With DD-PBE0 on HSE06 geometries, we obtain for Hf at the In position adjacent to a vacancy on the In sublattice in cubic In2O3 (charge -1, spin 1/2, on the In site with 6 O at a mean 2.18 Å and the In site with 6 O at a mean 2.19 Å, about C1 symmetry, nucleus: In with 6 O at 2.10 to 2.27 Å, 2.22 Å from the atom with the most spin) (remark: this charge is never the stable one; the isotropic part lacks core polarization) an isotropic ¹¹⁵In hyperfine coupling a of -71.5 MHz and an axial ¹¹⁵In hyperfine coupling b (A∥ = a + 2b) of -2.55 MHz.